Computed values

alpha-BiI (C2/m), started as C2/m (form 2) by PBE+D3(BJ) -> ρ 7.133 g/cc, average distance from each atom to its closest neighbor 3.089 Å, lattice constant a 14.37 Å, b lattice parameter 4.379 Å, unit cell dimension c 19.91 Å, conventional unit cell angle β 92.65 °
Cu1 O2 Zn1 (P4/nmm), fixed SnZnO<sub>2</sub> cell by GGA-PBE (remark: doubtful) -> near-Fermi-level density of states (DOS, window half-width ≈ 0.2 eV) 0.244 states/eV per atom
La1 Te6 Y1 (Amm2) by PBE+D3(BJ) -> enthalpy of formation -1.03 eV/atom
orthorhombic Ba<sub>2</sub>LaCu<sub>3</sub>O<sub>7</sub>, +2% isotropic strain within the (001) plane by r²SCAN (remark: doubtful) -> E<sub>strain</sub> 8.424 meV/atom
ordered Cs<sub>0.5</sub>K<sub>0.5</sub>Br (P-3m1) by GGA-PBEsol -> static relative permittivity 5.7
Mg3 O4 V1 (Pm-3m) by vdW-DF-C09 -> maximum local spin moment 2.369 Bohr magnetons
Bi2 Cr1 O6 (I-42m) by GGA-PBE -> ρ 6.817 g/cc, average distance from each atom to its closest neighbor 1.986 Å, lattice constant a 4.229 Å, unit cell dimension c 15.41 Å, average distance from the Bi site to its 6 nearest neighbors 2.400 Å
F4 Na1 Ni1 Rb1 (I4mm) by GGA-PBEsol -> maximum local spin moment 1.704 Bohr magnetons